First-principles data

Calculations on a neutral N interstitial in SnZn8Au6 in No. 148 (30-atom cell, from the pure elements) with DFT-HSE06 (remark: doubtful: it includes the strain energy of another functional's geometry) yield a ΔE_f of 2.08 eV.
Calculations on the (110) surface of TiRh8 in I4/mmm (5.7 Å film) with DFT-r2SCAN yield a vacuum work function of 4.72 eV.
Calculations on the ZnAg6Au5 (001) surface in No. 71 (12.0 Å film) with DFT-r2SCAN yield a γ_surf of 1.00 J/m².
With DFT-r2SCAN, we obtain for Br substituting for Te (6-fold site) in a sheet of VTe5 (1 in 30) an electronic density of states near the Fermi level (within about 0.4 eV) of 0.343 states/eV per atom, a spin polarisation of the electronic states near the Fermi level of 54.84 %, a total spin magnetic moment of the cell of 6.698 μ_B and a largest local spin magnetic moment μ_spin of 1.733 μ_B.
Calculations on GdNaSe2 in No. 166 with DFT-HSE06 yield a calculated energy gap of 2.33 eV.
With DFT-HSE06, we obtain for the (010) surface of Sr2HfTe4 in Pbam (6.6 Å film) an ionization potential (IP) of 4.79 eV.
Calculations on the MoNb2 (001) surface in No. 139 (19.4 Å film) with DFT-HSE06 yield a vacuum work function of 3.79 eV.
With DFT-r2SCAN, we obtain for Lu4Sc2IrO12 in P1 a polycrystalline shear wave velocity of 2.966 km/s and a θ_D from the mean sound velocity of 427.9 K.